Computed values

Ta2HfNbCo6Ga2 (#156) by PBE => V/N 13.6 Å3/atom
LuPrSn6 (#123), (001)-plane biaxial strain: +0.8% by PBE => ε⊥ (normal to the (001) plane) -1.029 %
α-BiFeO3, under 3 GPa by PBE => maximum site-projected spin moment 3.678 Bohr magnetons [lab value: BiFeO3 (R3c) at ambient pressure: ordered moment = 3.75 μB (for Fe)]
beta-Ge3N4 (P63/m), -1.5% uniaxial strain along [0001] by PBE => calculated direct gap Eg,dir 1.616 eV
PbSnCS (#160), at the lattice parameters of PbSnCSe by rev-vdW-DF2 => calculated direct gap Eg,dir 0.691 eV
AlN (#216) by WC (remark: doubtful: it includes the strain energy of another functional's geometry) => ΔE relative to the WZ phase 22.19 meV atom⁻¹
InGaO3 (#8), uniaxially strained by +2% along [010], zero transverse strain by r2SCAN => hole effective mass mh* harmonically averaged over directions 1.957 m0
ordered Ba0.5Ca0.5TiO3 (#225) by PBEsol => calculated direct gap Eg,dir 1.786 eV